Calculated properties

When an In atom (with a share of the trapped electrons; neighbours O at 2.10, 2.11, 2.13 and 2.25 Å; nearest metal Zn at 2.63 Å; 2.04 Å from the defect) at an O vacancy holding one H (charge -1; as H on metal; the missing O was bonded to 1 In and 3 Zn; nearest metals Zn at 1.6 Å, Zn at 1.8 Å, In at 2.0 Å, Zn at 2.1 Å and Zn at 3.5 Å) in amorphous In-Ga-Zn oxide (In:Ga:Zn = 1:1:4) is calculated with LAK on r2SCAN geometries (remark: such values missed their lab check, which had only other elements; a learned potential made the glass; it may ionize in a larger cell; metals trap two of the electrons, and in HSE06 such forms are almost never as stable as charge +1), the ¹¹⁵In quadrupole coupling C_Q (eQV_zz/h) is -136 MHz and the η (EFG) is 0.75.

When the reaction ZrCl4(OH2)(g) → ZrCl3(OH2)(g) + Cl(g) is calculated with B2GP-PLYP-D3(BJ)//ωB97X-D3(BJ) (remark: not checked against measurements), the BDE(0 K) is 4.81 eV.

We ran PBE0-D3(BJ)//ωB97X-D3(BJ) on gas-phase PtBr2⁺ production via e⁻ + PtBr2(CO) → PtBr2⁺ + CO + 2e⁻ (remark: not checked against measurements; a ground state's spin is unsure) and found that its thermodynamic energy threshold E_thr at 0 K is 11.80 eV.

When the etch step (*O)3SiF + HCl(g) → (*O)2SiClF + *OH (HCl breaking the Si-O back bond) on a-SiO2 with a free-OH surface coverage of 1.4 groups/nm² (Si center, neighbors before reaction F (1.58 Å), O (1.63 Å), O (1.63 Å) and O (1.65 Å), scission of the 1.65 Å bond, 1.45 nm² cell) is calculated with transition-state theory on RPBE//r2SCAN+rVV10 (remark: r2SCAN+rVV10 missed its lab check on barriers; one patch of a glass that a learned potential made; one site of one small amorphous model; other bonds change too; the surface is metastable, as it has a lower form), the log base 10 of the number of barrier crossings per second per open site from the gas at 25 °C and 1 Torr is -22.6, the log base 10 of the number of barrier crossings per second per open site from the gas at 250 °C and 1 Torr is -12.0 and the log base 10 of the number of barrier crossings per second per open site from the gas at 600 °C and 1 Torr is -6.2.

We ran rev-vdW-DF2 on BCl3 adsorbate on a clean TiSi2(001) substrate (C54 phase) (not dissociated, surface concentration 0.64E14 cm-2) (remark: the thin slab distorts; the surface is metastable, as it has a lower form) and found that its minimum Cl-Ti distance between adsorbate Cl and surface Ti is 2.62 angstrom.

When the fourth transition state in the aqueous cleavage of the Ti-O bond of Ti(OH)3-OTi(OH)3 (a cluster model of TiO2) by H2O2 (keeping its O-O bond) (3 further explicit waters, etchant at 1 mol/L, a path on which the metal first binds the new group; at this point: H transfer) is calculated with ωB97M-V/SMD//B3LYP-D4, the Wiberg bond index (WBI) for the Ti-O bond to the departing group is 0.51, the IAO partial charge of the central Ti is 1.47 e and the q_IAO(leaving O) is -0.81 e.

When boron occupying interstitial sites at the (011) twin boundary of MnP-structured NiSi (segregant areal density 3.01 nm^-2) is calculated with r²SCAN, the minimum B–Ni separation is 1.95 angstrom, the minimum B–Si separation is 1.97 angstrom, the B solute Bader net charge is -1.13 e and the change in grain boundary normal expansion with respect to the clean boundary is 0.33 angstrom.

We ran transition-state theory on RPBE//r2SCAN+rVV10 on the reaction GaCl3(g) → GaCl2* + Cl* (dissociative adsorption; the two halves go to opposite ends of two neighbouring dimers) at whichever two nearby dimer atoms give the lowest path (bare Ge and bare Ge) on clean Ge(001) 2×1 (cell cross-section 2.56 nm² parallel to the surface) (remark: r2SCAN+rVV10 missed its lab check on barriers; a higher saddle may lie on the way; a lower path may exist) and found that its log10[k(300 °C)/s⁻¹], starting from the adsorbed state is 7.9, its log10[k(400 °C)/s⁻¹], starting from the adsorbed state is 8.6 and its log10[k(500 °C)/s⁻¹], starting from the adsorbed state is 9.1.

When Co(CO)(NO) adsorbed on the (100) face of CoSi terminated by both cobalt and silicon and already bearing 15.4 silicon adatoms per square nanometer (1.17 nm² of surface per periodic cell) is calculated with r2SCAN+rVV10//rev-vdW-DF2 (remark: the same calculation in rev-vdW-DF2 missed its lab check on clean surfaces; the surface itself rearranges; the layer rearranges into a higher form than its reference, and a lower one may exist; the slab's lower magnetic state isn't used), the ΔEf (vs. Co(s), CH4(g), H2O(g), NH3(g), H2(g)) is 3.54 eV and the adsorption energy penalty vs. the clean surface (positive = weaker binding) is 0.06 eV.

We ran r2SCAN + T-matrix and Boltzmann transport on Er incorporated on the Si sublattice in zinc-blende GeSi (No. 216) (ordered structure, charge state -1, off-center Er, free-carrier scattering neglected, defect concentration 1 × 10²⁰ cm⁻³) (remark: this method missed its lab check on dopants that give free carriers; the real, disordered material conducts heat much less well; rough, as an atom is too loosely held to be harmonic) and found that its phonon thermal conductivity degradation (T = 300 K) is 82 % and its increase in thermal resistivity at 300 K is 35 m K/kW.

We ran r2SCAN on PBEsol geometries on Si randomly substituted for Pt in platinum monosilicide (No. 62) (12.0 defects per 100 lattice sites, i.e. 24% of the Pt sublattice) (remark: the perfect host distorts too; the lattice partly rebuilt itself on relaxing; a cell changed shape, which a film might not allow; not fully relaxed) and found that its approximate percentage of the projected density of states at EF on Si atoms is 34 % and its approximate percentage of the projected density of states at EF on Pt atoms is 66 %.

When SiHMe3 adsorbed on amorphous Si3N4 with 4.3 NH2 and 4.3 NH per nm² (not dissociated, surface concentration 0.86E14 cm-2) is calculated with rev-vdW-DF2//r2SCAN+rVV10 (remark: not checked against measurements; one small patch, and a learned potential made the glass; the surface is metastable, as it has a lower form; at best metastable, as a reacted form is lower in r2SCAN+rVV10), the adsorbate binding energy Eb (more negative = stronger binding) is -0.40 eV.

We ran r²SCAN on an O atom (bonded to 1 In, 1 Ga and 1 Zn; 3.67 Å from the defect) at interstitial H (charge +1; as a hydroxyl; nearest metals In at 2.6 Å, In at 2.6 Å, In at 2.9 Å, Ga at 3.1 Å and In at 3.1 Å) in InGaZnO4 (amorphous, low density, 5.24 g/cm³) (remark: not checked against measurements; a learned potential made the glass; without the cell's charged background, about 0.2 eV higher per unit of positive charge; with the core hole its sign may differ) and found that its O 1s BE shift (initial state only) vs. mean O BE of the defect-free film is 0.00 eV and its change in the atom's initial-state O 1s binding energy on introducing the defect is 0.12 eV.

When tetragonal (P42/nmc) ZrO2 with Ba on 3.12% of the cation sites and compensating vacancies on 1.56% of the O sites (clamped to the polar phase's (111) plane at +2% biaxial strain, in its own lowest orientation, one quasi-random Zr31BaO63 cell) is calculated with r²SCAN (remark: not checked against measurements; the tetragonal cell is distorted, and is tetragonal only on average), the shortest edge length of the pseudo-cubic unit cell is 5.141 angstrom, the intermediate pseudo-cubic cell parameter is 5.167 angstrom and the largest pseudocubic lattice parameter is 5.266 angstrom.

When a Ta atom (bonded to 6 N at 2.18 to 2.34 Å and 2 Ta at 2.77 to 2.82 Å; 2.3 Å into the electrode from the electrode's outer plane) in a stack of amorphous Al2O3 sandwiched between TaN(001) electrodes with 4.8 additional O atoms/nm² is calculated with LAK ΔSCF on r2SCAN geometries (remark: atoms' shifts narrowly missed their lab check; one small model of the interface; the stack has a lower, rebuilt form), the Ta 4f XPS binding energy difference (solid vs. Fermi level minus gas-phase TaF5 vs. vacuum level) is -12.03 eV and the shift in Ta 4f binding energy from its average over the electrode's interior tantalum atoms is -0.39 eV.

When the aqueous cleavage of the Si-O bond of Si-OH at a corner of the cube Si8O12, whose other corners bear H (a cluster model of SiO2) by HF2⁻ (3 further explicit waters, etchant at 1 mol/L, associative path) is calculated with PBE0-D3(BJ)/SMD//B3LYP-D4 (remark: this method missed its lab check), the Gibbs energy of activation at 25 °C taken as the largest increase from the reactants or any preceding minimum is 63.7 kJ/mol and the log10 of the Eyring rate constant per bond (s⁻¹) at 25 °C and 1 M etchant is 1.6.

We ran HSE06 on Cl_O in amorphous In-Ga-Zn-O (In:Ga:Zn = 3:2:1) (O site originally coordinated by Ga (1.97 Å) and three In (2.12, 2.19 and 2.22 Å)) (remark: a learned potential made the glass; not checked against measurements; one site in one model) and found that its transition level ε(+1/−1) measured down from the CBM is -1.16 eV.

When the aqueous-phase oxidation of In(OH)2(H2O)-PH2 (a model cluster for InP) with H2O2 at the In-P bond (3 additional explicit waters, etchant concentration 1 mol L⁻¹, via a stepwise oxidation mechanism, not the lowest route located) is calculated with ωB97M-V/SMD//B3LYP-D4 (remark: this method missed its lab check; probably too high, as this functional overestimates saddles with a long O-O bond; the metal has fewer neighbors than in many solids, so may react far more easily than its film; the metal may hold too few waters; ωB97M-V's barriers on metals are below measured ones), the Gibbs energy of activation at 25 °C taken as the largest increase from the reactants or any preceding minimum is 136.2 kJ/mol.

We ran optB88-vdW//rev-vdW-DF2 on the reaction CH3NH* → CH3* + NH* on Al-terminated Al3Ta(110) (remark: not checked against measurements) and found that its reaction energy at infinite separation of the adsorbed species is -0.37 eV.

When atomic bromine adsorbate on unpassivated TiN(100) (coverage of 0.86 nm⁻²) is calculated with vdW-DF2 (remark: the same calculation in r2SCAN+rVV10 missed its lab check), the adsorbate binding energy Eb (more negative = stronger binding) is -3.35 eV and the adsorption energy referenced to half a gas-phase Br2 molecule is -2.30 eV.

When B on Si's site next to interstitial Ni in diamond cubic Si (Fd-3m) (net spin 1 μB at charge 0 and 0 μB at charge -1) is calculated with DD-r2SCAN + one-dimensional multiphonon theory with HSE06 coupling (remark: from an extrapolated curve; other routes probably dominate; such values missed their lab check badly, and real capture can be far faster), the hole capture cross section by direct multiphonon emission at 300 K for the defect in charge state -1 is 4e-15 cm².

We ran HSE06 on r2SCAN geometries on an In atom (neighbours O at 2.19, 2.21, 2.21, 2.22 and 2.23 Å; H at 1.78 Å; nearest metal In at 3.11 Å; 1.78 Å from the defect) at an O vacancy holding one H (charge -1; as H on metal; the missing O was bonded to 3 In and 1 Ga; nearest metals Ga at 1.3 Å, In at 1.7 Å, In at 2.6 Å, In at 2.6 Å and In at 3.7 Å) in a-InGaO (In:Ga = 3:1) (remark: such values missed their lab check, which had only other elements; a learned potential made the glass; metals trap two of the electrons, and in HSE06 such forms are almost never as stable as charge +1) and found that its ¹¹⁵In quadrupole coupling C_Q (eQV_zz/h) is -276 MHz and its η (EFG) is 0.35.

We ran PBEsol + Boltzmann transport with electron-phonon scattering on Pt2CuIn (P4/mmm) (remark: the same calculation in r2SCAN missed its lab check on Hall coefficients for a constant mean free path) and found that its ordinary Hall coefficient for B ∥ a and ωcτ ≪ 1 at 295 K (RH < 0 for electrons) is 2.81 ×10⁻¹⁰ m³/C, its low-field ordinary RH (295 K, H ∥ c) is 8.16 ×10⁻¹⁰ m³/C, its direction-averaged initial slope dρ_H/dB of the ordinary Hall resistivity at 295 K (negative if electron-like) is 4.59 ×10⁻¹⁰ m³/C and its lattice-scattering-limited Hall mobility at 295 K based on averages over directions is 63 cm² V⁻¹ s⁻¹.

When gaseous SiEt⁻ (triplet, anion of: ethylsilicon) is calculated with PBE0-D3(BJ)//ωB97X-D3(BJ) (remark: the singlet is spin-contaminated, so the true gap is probably about twice this), the Eel(S = 0) − Eel(S = 1) is 0.21 eV.

When the reaction Hacac* → acac* + H* on Ru/Si-terminated CsCl-type RuSi(110) (Hacac: acetylacetone (enol), acac: acetylacetonate) is calculated with optB88-vdW//rev-vdW-DF2 (remark: the same calculation in rev-vdW-DF2 missed its lab check), the forward activation barrier from the adsorbed reactant is 0.63 eV and the transition-state level on the energy profile, with the gas-phase reactant as zero is -0.32 eV.

We ran r²SCAN on Hf0.5Zr0.5O2 in the tetragonal P42/nmc structure with Ba replacing 3.12% of the cations, charge-balanced by vacancies on 1.56% of the O sites (epitaxial constraint: polar phase (001), biaxial strain +2%, orientation of lowest energy for this phase, 1 SQS, Zr16Hf15BaO63) (remark: not checked against measurements; the tetragonal cell is distorted, and is tetragonal only on average) and found that its average ion-clamped dielectric constant ε∞ is 4.76.

When an O-vacancy defect with H and F added, near the a-Al2O3/a-InGaZn4O7 heterointerface (in the amorphous Al2O3, 0.1 Å away from interface 1) is calculated with HSE06 (remark: one site in one model; a nearby site is lower; a lower state of another sort isn't counted; a lower structure may be missing; not checked against measurements), the passivation reaction energy, atom exchange with H2 and F2 molecules, negative for an exothermic reaction, with the Fermi level at mid-gap of amorphous InGaZn4O7 is -5.42 eV and the passivation reaction energy (negative if exothermic) from HF (Fermi level at mid-gap of amorphous InGaZn4O7) is -2.52 eV.

We ran r2SCAN-D4/SMD//B3LYP-D4 on the aqueous cleavage of the Si-H bond of Si(SiH3)(OH)2-H (a cluster model of silicon) by HF (3 further explicit waters, etchant at 1 mol/L, associative path) (remark: this method missed its lab check; the change with temperature is unreliable) and found that its log10 of the Eyring rate constant per bond (s⁻¹) at 80 °C and 1 M etchant is 4.5.

We ran r2SCAN + a Boltzmann size-effect model on L12 ScRh3 (J ∥ [10-1] on (111), single crystal, Fuchs-Sondheimer-type diffuse surfaces with p = 0) (remark: not checked against measurements; its bulk resistivity comes from a calculation that missed its lab check) and found that its 295 K resistivity of a 5 nm-thick film is 21.5 μΩ-cm, its 295 K resistivity of a 10 nm-thick film is 17.9 μΩ-cm and its 295 K resistivity of a 20 nm-thick film is 15.9 μΩ-cm.

When an MFM capacitor at 0 V (ferroelectric: Pca21 Hf0.5Zr0.5O2 (111), both electrodes: Rh (111)) (single-domain ordered-alloy film of 6 cation layers, abrupt interfaces, fcc-Rh coherently strained to the film, cubic fluorite as the polarization reference) is calculated with RPBE on r2SCAN+rVV10 geometries (remark: the same calculation in HSE06 missed its lab check), the electron Schottky barrier height with polarization pointing away from the interface is 1.85 eV, the electron Schottky barrier height with polarization pointing toward the interface is 1.94 eV, the φBp at the interface where P points from the electrode into the film is 2.28 eV and the φBp at the interface where P points from the film into the electrode is 2.19 eV.

We ran scalar-relativistic CCSD(T) on a free pair of neutral neon and chromium atoms (lowest electronic state found, relative to the separated-atom limit) (remark: not checked against measurements) and found that its pair interaction energy at an interatomic distance of 0.125 Å is 11703.5 eV, its pair interaction energy at an interatomic distance of 0.15 Å is 8490.7 eV, its pair interaction energy at an interatomic distance of 0.2 Å is 4844.2 eV, its pair interaction energy at an interatomic distance of 0.25 Å is 3017.4 eV, its pair interaction energy at an interatomic distance of 0.3 Å is 2023.8 eV and its pair interaction energy at an interatomic distance of 0.35 Å is 1429.8 eV.

We ran r2SCAN+rVV10 on the reaction ZnEt2 → ZnEt* + Et* (dissociative adsorption) on Ru(0001) with a 0.25 ML p(2×2) O overlayer in hcp hollow sites (cell cross-section 1.01 nm² parallel to the surface) (remark: not checked against measurements; crowded by its periodic images) and found that its pre-reaction adsorption energy, negative when bound is -1.51 eV.